compound & space group & theory & result \\
\hline
Zr4InGeN2 & P-6m2 & GGA-PBEsol & bulk modulus 155 GPa \\
Cl6 Rb1 Sr1 Tl1 & P312 & GGA-PBEsol & volume 34.5 Å³/atom \\
RbLiI$_2$O$_6$ & Pm & r²SCAN+rVV10 & hole mass (harmonic mean over directions) 0.698 m_e \\
NaInGeO$_4$ & I$\bar{4}$ & GW (G₀W₀@r²SCAN) & calculated smallest direct gap 5.066 eV \\